Simulation summary

| formula | symmetry | system | theory | calculated band gap [eV] |
|---|---|---|---|---|
| CLi₄O₆Ti | C2 | under biaxial strain of -2% in the (001) plane | DFT-HSE06 | 6.22 |
| SnBr4 | P-43m | - | HSE06@PBE | 3.07 |